Calculated properties

[LAK on r2SCAN geometries] amorphous InGaZnO4 (cooled at 3 K/ps), In atom (bonded to 6 O; 3.56 Å from the defect) at interstitial H (charge -1; as H on metal; nearest metals In at 1.8 Å, Zn at 1.9 Å, Zn at 2.1 Å, Zn at 2.3 Å and In at 3.2 Å) (remark: such values missed their lab check, which had only other elements; a learned potential made the glass; usually not the lowest form at this charge; includes a lasting rearrangement of the glass; the sign means little, as η is near 1): indium-115 quadrupolar coupling C_Q = 141 MHz
[LAK on r2SCAN geometries] amorphous gallium-zinc oxide (1:2 Ga:Zn), Ga atom (bonded to 4 O; 3.95 Å from the defect) at interstitial H (charge +1; as a hydroxyl; nearest metals Ga at 2.4 Å, Zn at 2.5 Å, Zn at 2.5 Å, Zn at 2.6 Å and Zn at 2.8 Å) (remark: such values missed their lab check; a learned potential made the glass; includes a lasting rearrangement of the glass): gallium-71 quadrupolar coupling C_Q = 25.2 MHz